First-principles data

An N atom (bonded to H, C and Si, and to Cu of the surface) of intact adsorbed SiH2(NHtBu)2 on adsorbate-free Cu(111) (adsorbed at a surface density of 0.67 × 10¹⁴ per cm²) was studied in PBEsol ΔSCF on r2SCAN+rVV10 geometries (remark: its lab check passed, but had no case like this), where its N 1s binding energy (referenced to the Fermi level, calibrated to one measured line) equals 398.61 eV.
A Zn atom (bonded to 4 O; 3.81 Å from the defect) at an O vacancy (charge 0; the missing O was bonded to 1 In and 3 Zn; nearest metals Zn at 1.5 Å, Zn at 1.5 Å, In at 2.1 Å, Zn at 2.5 Å and Zn at 3.0 Å) in amorphous In-Zn oxide (In:Zn = 1:3) was studied in r²SCAN (remark: not checked against measurements; a learned potential made the glass; it may ionize in a larger cell; with the core hole its sign may differ), where its Zn 1s binding energy shift without final-state effects, relative to the Zn average in the defect-free film equals 0.58 eV and its initial-state Zn 1s core-level binding energy shift relative to the same atom in the defect-free structure equals 0.05 eV.
A C atom (bonded to 2 H and O) of gaseous formaldehyde (HCHO) (isolated, in vacuum) was studied in all-electron r2SCAN ΔSCF on r2SCAN+rVV10 geometries, where its ΔEB(C 1s) relative to C bound to 4 H in CH4(g) equals 3.77 eV.
Within r²SCAN, an O atom (bonded to 2 Ga and 2 Zn; 2.74 Å from the defect) at an O vacancy holding one H (charge +1; as H on metal; the missing O was bonded to 2 Ga and 1 Zn; nearest metals Ga at 1.7 Å, Zn at 2.0 Å, Ga at 2.5 Å, Zn at 2.9 Å and Ga at 3.1 Å) in amorphous Ga-Zn oxide (Ga:Zn = 2:1) (remark: not checked against measurements; a learned potential made the glass; includes a lasting rearrangement of the glass; without the cell's charged background, about 0.2 eV higher per unit of positive charge; with the core hole its sign may differ) is found to have an O 1s binding energy shift without final-state effects, relative to the O average in the defect-free film of -0.01 eV and an initial-state O 1s core-level binding energy shift relative to the same atom in the defect-free structure of 0.01 eV.
Within LAK on r2SCAN geometries, an O atom (bonded to 3 Ga and 1 Zn; to 2 Ga and 1 Zn without the defect; 2.47 Å from the defect) at interstitial H (charge -1; as H on metal; nearest metals Ga at 1.7 Å, Zn at 1.9 Å, Zn at 2.6 Å, Ga at 3.1 Å and Ga at 3.3 Å) in In-Ga-Zn oxide (amorphous, 1:4:1 metal atomic ratio) (remark: such values missed their lab check; a learned potential made the glass; usually not the lowest form at this charge) is found to have a ¹⁷O C_Q of 3.08 MHz.
Within r²SCAN, interstitial Br in Ti5Si3 (P63/mcm) (most stable site, Br next to 6 Ti) is found to have a d_min(Br-Ti) of 2.46 angstrom and a Br offset from the nearest ideal Ti position of 2.26 angstrom.
A Bi–C defect pair (Bi_{Si}–C_{Si}) in diamond cubic Si (charge 0, spin 1/2, about C3v symmetry, nucleus: Si with 4 Si at 2.35 to 2.36 Å, 3.45 Å from the atom with the most spin, mean of 3 alike) was studied in HSE (remark: the isotropic part lacks core polarization), where its ²⁹Si HFC Axx (principal value of smallest magnitude) equals -10.6 MHz, its intermediate-magnitude principal value of the ²⁹Si hyperfine tensor equals -11.2 MHz and its largest-magnitude principal value of the ²⁹Si hyperfine tensor equals -13.4 MHz.
Within ωB97M-V//r2SCAN+rVV10, MeOH adsorbed on α-cristobalite SiO2(101) with 4.9 OCH3 per nm² (coverage 0.61 per nm², intact) (remark: not checked against measurements; distant slab atoms move, so it may depend on the cell's size) is found to have an E_slab+ads − E_slab − E_ads,free of -0.49 eV.
An I atom (bonded to Ti, and to Al of the surface; I-Ti 2.88 Å, I-surface Al 2.61 Å) of intact adsorbed TiI4 on bare α-Al2O3(0001) (coverage 0.73 per nm²) was studied in r2SCAN+rVV10 (remark: partly dissociated, with a bond stretched by over 18%; at best metastable, as a reacted form is lower), where its perpendicular height above the outermost heavy atom of the adsorbate-free substrate equals 2.9 angstrom.
Within rev-vdW-DF2, the reaction SiClI3* → SiClI2* + I* on Mo/Si-terminated tetragonal MoSi2(110) (remark: not checked against measurements) is found to have an energy of reaction with all species adsorbed separately of -0.80 eV.
Within r2SCAN+rVV10, the oxygen vacancy near the interface between amorphous Al2O3 and SnO(001) (1.5 Å inside amorphous Al2O3 from interface 2, site coordinated by 3 Al, Fermi level at the valence band maximum of SnO, relative to O2 molecules) (remark: one site in one model; not checked against measurements) is found to have a defect formation energy in charge state +1 of 7.21 eV and a defect formation energy in charge state 0 of 6.68 eV.
Within GGA-PBEsol, the band of the skeletal bend at N bonded to two C and Hf (mixed with the torsion of CH3 bonded to C; skeletal bend at Hf bonded to Ge and three N; the lower in wavenumber of 2 such; one mode per cell) at the reacting site after the step Ge-H* + Hf(NEtMe)4 → Ge-Hf(NEtMe)3* + HNEtMe on dimerized Ge(100) slab (2×1 reconstruction, one terminal H per dimer atom) (computational cell 1.3 nm² in area) (remark: not checked against measurements; the product may have lower forms) is found to have an IIR per cell (E ⊥ surface) of 0.0 km/mol.
Within GGA-PBEsol, randomly placed Ag atoms on Al sites in CuAl2 (I4/mcm) (11.9 per 100 lattice sites, or 18% of the Al sites) is found to have a typical nearest-neighbour Ag–Ag separation of 2.93 angstrom, a typical distance d(Ag–Cu) to the closest Cu atom of 2.67 angstrom, a typical distance d(Ag–Al) to the closest Al atom of 2.66 angstrom, a typical nearest-neighbour Cu–Cu separation of 2.36 angstrom, a typical distance d(Cu–Al) to the closest Al atom of 2.52 angstrom and a typical nearest-neighbour Al–Al separation of 2.74 angstrom.
Within rev-vdW-DF2, the reaction NiCp(NO)* → Ni(Cp)* + NO* on Si-terminated NiSi2(111) precovered with 2.6 N(CH3)2 per nm² (slab area 1.15 × 10⁻¹⁴ cm² per cell) is found to have a stretched Ni-N bond length in the TS geometry (bond breaking) of 2.35 angstrom, a ν_imag of the transition state (magnitude, slab frozen) of 77 cm⁻¹, a net charge on the adsorbate at the saddle point (Bader partitioning) of -1.69 e and a zero-point vibrational energy correction to the forward reaction barrier of -0.02 eV.
Within HSE06 on r2SCAN+rVV10 geometries, ZrO2:(Ba,Nb) in the polar Pca2₁ phase, on 6.25% and 12.5% of cation sites respectively (cell relaxed to zero stress, single Zr26Nb4Ba2O64 SQS, lowest-energy polarization inversion path found with no imposed uniformity, 32 f.u.) is found to have a theoretical E_gap (at the transition state) of 4.02 eV.
Within transition-state theory on r2SCAN+rVV10, an isolated In adatom on clean m-ZrO2(-111) (remark: this method missed its lab check on barriers) is found to have a per-path rate constant for hopping in the lowest-barrier direction at 25 °C of 1.1e+06 s⁻¹, a per-path rate constant for hopping in the lowest-barrier direction at 100 °C of 2e+07 s⁻¹, a per-path rate constant for hopping in the lowest-barrier direction at 250 °C of 5.7e+08 s⁻¹ and a per-path rate constant for hopping in the lowest-barrier direction at 400 °C of 3.6e+09 s⁻¹.